RPBE run on C solute occupying an interstitial site at a Σ75 (3 -4 0)/(2 -11 10) asymmetric boundary in bcc Mo, θ = 52.2°, number 1 of 140 candidate sites, most stable first, ranked by a machine-learned force field, solute areal density 0.67 nm⁻² (remark: not checked against measurements) finished: segregation energy from its most stable site in bulk Mo (negative if bound) = -2.14 eV